compound & space group & case & method & remark & electron affinity χ [eV] \\
\hline
PtMnSe$_3$S & - & 2D sheet & DFT (PBE) & doubtful & 5.22 \\
ScYN$_2$ & #12 & (010) surface plane, 8.3 Å film & HSEsol & - & 2.20 \\
La2SO6 & C2/c & (001) surface, 7.9 Å film & DFT (PBEsol) & - & 0.99 \\
rhombohedral Bi$_2$Se$_3$ & - & 2D sheet, 3 layers & r2SCAN+D3(BJ) & - & 5.04 \\